zinc-blende GaAs in F-43m, Ag on Ga's site, charge -2 by DFT-HSE06 → on-site force constant of Ag (in any direction) 6.2 eV/Å²